{"compound": "O vacancy in the vicinity of the a-SiO2/a-ZrO2 interface", "system": "at a depth of 1.4 Å in amorphous SiO2 from interface 2, with 2 Si and 1 Zr nearest neighbors", "method": "HSE06", "remark": "one site in one model; this method missed its lab check", "transition level above valence band of amorphous ZrO2 (+2/0) [eV]": 3.64, "transition level below conduction band of amorphous ZrO2 (+2/0) [eV]": 1.43, "transition level above valence band of amorphous SiO2 (+2/0) [eV]": 4.11, "transition level below conduction band of amorphous SiO2 (+2/0) [eV]": 3.36}
{"compound": "interstitial oxygen near the interface between amorphous ZrO2 and the underlying amorphous Al2O3", "system": "d = 0.2 Å from interface 2 (a-Al2O3 side), Al_1O_1Zr_2 neighbour shell at q = 0, Al_2Zr_1 at q = -2", "method": "TASK", "remark": "one site in one model; a metastable level in HSE06; the same calculation in HSE06 missed its lab check", "transition level above valence band of amorphous ZrO2 (0/-1) [eV]": 1.50}